Calculated properties

Q: What does HSE06 with spin–orbit coupling give for holes in LiB13C2 (Imma)?
A: The Seebeck coefficient at 600 K (doping 1e+18 per cm³) is 631 μV/K, the Seebeck coefficient at 600 K (doping 1e+19 per cm³) is 434 μV/K, the Seebeck coefficient at 600 K (doping 1e+20 per cm³) is 245 μV/K and the Seebeck coefficient at 600 K (doping 1e+21 per cm³) is 131 μV/K.

Task: estimate the HSE06 with spin–orbit coupling result for conduction-band electrons in cubic double perovskite Rb2NaBiF6.
Answer: Seebeck coefficient at 600 K (doping 1e+18 per cm³) -756 μV/K, Seebeck coefficient at 600 K (doping 1e+19 per cm³) -558 μV/K, Seebeck coefficient at 600 K (doping 1e+20 per cm³) -360 μV/K and Seebeck coefficient at 600 K (doping 1e+21 per cm³) -166 μV/K